## the gas-phase reaction W((CH3)3CN)2(N(CH3)2)2 → W((CH3)3CN)2(N(CH3)2) + N(CH3)2
a collision-limit estimate on ωB97M(2)//PBE0-D3(BJ) with Lindemann falloff results
remark: not checked against measurements
log10 of an upper bound on the rate constant in s⁻¹ (300 °C, in 100 Pa of N2): -12.3

## gas-phase reaction ZnF2 → ZnF + F
a collision-limit estimate on PBE0-D3(BJ) with Lindemann falloff results
remark: not checked against measurements
log10 of an upper bound on the rate constant in s⁻¹ (300 °C, in 100 Pa of N2): -32.4

## gas-phase reaction CF4 → CF3 + F
a collision-limit estimate on r2SCAN-D4//PBE0-D3(BJ) with Lindemann falloff results
remark: not checked against measurements
log10 of an upper bound on the rate constant in s⁻¹ (300 °C, in 100 Pa of N2): -31.8

## gas-phase reaction CH2CHCHCH2 → CH2CHCHCH + H
a collision-limit estimate on r2SCAN-D4//PBE0-D3(BJ) with Lindemann falloff results
remark: not checked against measurements
log10 of an upper bound on the rate constant in s⁻¹ (300 °C, in 100 Pa of N2): -23.4

## the gas-phase reaction CH3Cl → CH3 + Cl
a collision-limit estimate on CCSD(T)//PBE0-D3(BJ) with Lindemann falloff results
remark: not checked against measurements
log10 of an upper bound on the rate constant in s⁻¹ (300 °C, in 100 Pa of N2): -18.2

## the gas-phase reaction W(CH3)6 → W(CH3)5 + CH3
a collision-limit estimate on ωB97M(2)//PBE0-D3(BJ) with Lindemann falloff results
remark: not checked against measurements
log10 of an upper bound on the rate constant in s⁻¹ (300 °C, in 100 Pa of N2): 4.8

## gas-phase reaction N2 → 2 N
a collision-limit estimate on ωB97M-V//PBE0-D3(BJ) with Lindemann falloff results
remark: not checked against measurements; unsure, as CCSD(T) disagrees
log10 of an upper bound on the rate constant in s⁻¹ (300 °C, in 100 Pa of N2): -79.8

## the gas-phase reaction WO2Cl → WO2 + Cl
a collision-limit estimate on CCSD(T)//PBE0-D3(BJ) with Lindemann falloff results
remark: not checked against measurements
log10 of an upper bound on the rate constant in s⁻¹ (300 °C, in 100 Pa of N2): -27.3